oxygen vacancy (V_O) in low-density amorphous InGaZnO4 (ρ = 5.53 g/cm³), number of atoms: 168, sample index: 6
functional: HSE06 (relaxed in HSE06) + transition-state theory with r2SCAN prefactors
remark: a learned potential made the glass; not checked against measurements
log10 D (cm²/s) at 100 °C, EF at the CBM, with trapping in charge state 0: -22.5
log10 D (cm²/s) at 200 °C, EF at the CBM, with trapping in charge state 0: -18.0
log10 D (cm²/s) at 300 °C, EF at the CBM, with trapping in charge state 0: -15.1
log10 D (cm²/s) at 400 °C, EF at the CBM, with trapping in charge state 0: -13.1